First-principles data

r2SCAN gives TaRhB3 (#63) an average interband dielectric loss factor ε″ over the 800–2500 nm band of 36.
r2SCAN predicts that HfOsP (#189) has an average interband dielectric loss factor ε″ over the 800–2500 nm band of 26.
r2SCAN gives CaCuAl3 (Pnma) an average interband dielectric loss factor ε″ over the 800–2500 nm band of 36.
r2SCAN predicts that HfSi2 (Fddd) has an average interband dielectric loss factor ε″ over the 800–2500 nm band of 21.
r2SCAN+rVV10 gives ZrSnSe2 (#166) an average interband dielectric loss factor ε″ over the 800–2500 nm band of 13.
r2SCAN gives Nb3CuN (#63) an average interband dielectric loss factor ε″ over the 800–2500 nm band of 41.
r2SCAN gives BaAgZnGe2 (#119) an average interband dielectric loss factor ε″ over the 800–2500 nm band of 15.
r2SCAN predicts that Mg3Ru3Ge2Si (P-62m) has an average interband dielectric loss factor ε″ over the 800–2500 nm band of 25.